PBEsol gives tellurium dioxide [Fdd2, no. 43] ([100]–[010] shear strain: +4.5%) (remark: doubtful: it relaxed to a cell whose proportions differ from the given one's by over 8%) a strain energy of 9.776 meV/atom and a shear component of the stress tensor of 4.501 GPa. AM05 gives MnPt5 [Cmmm] a D(E) averaged from about 0.2 eV below to about 0.2 eV above E$_F$ of 1.073 states/eV per atom, a spin polarization near E$_F$ of 20.44 % and a maximum site-projected spin moment of 3.700 Bohr magnetons. r2SCAN+rVV10 predicts that Sn2HfTe6 [C2/m] (on the lattice of Sn2TiTe6) has a D(E) averaged from about 0.2 eV below to about 0.2 eV above E$_F$ of 0.449 states/eV per atom. PBEsol gives TeSeO$_6$ [R-3, no. 148] (-1.2% [0001] uniaxial strain) (remark: doubtful) a direction-averaged optical dielectric constant of 6.337 and a long-wavelength refractive index n$_∞$ averaged over polarisation directions of 2.517. PBEsol gives NaPVO$_4$ [I-4, no. 82] a calculated energy gap of 0.00 eV. PET-OMat-S+D3(BJ) (machine-learned potential) predicts that CdHgZn3S5 [R3m] has an atomic volume of 21.8 Å³ per atom. r2SCAN gives BaIn$_2$Te$_3$Se [C2, no. 5] an atomic volume of 37.0 Å³ per atom. HSE06 predicts that B$_3$PSb$_2$ [P3m1, no. 156] has a heat of formation of 0.18 eV per atom. LDA predicts that LaYAg2Te4 [P21] has an orientationally averaged effective hole mass (harmonic average) of 0.329 m_0. PET-MAD-S 1.6 (machine-learned potential) gives HfTi3C2N2 [Pmmm] a shear modulus (VRH average) of 170.5 GPa, an E$_{Hill}$ of 418.4 GPa, a ν (Hill average) of 0.227, a longitudinal wave speed c$_L$ in a polycrystal of 8.074 km s⁻¹, a transverse sound velocity v$_t$ of the polycrystalline aggregate of 4.798 km s⁻¹ and a Debye temperature from elastic constants of 722.7 K. EAM (force field) gives AlTi$_5$ [P-6m2, no. 187] (at a pressure of 10 GPa) an atomic volume of 16.3 Å³ per atom. mBJ predicts that CdHe$_2$SnF$_6$ [Fm-3m, no. 225] has a m$_e$* of 0.65 m_0.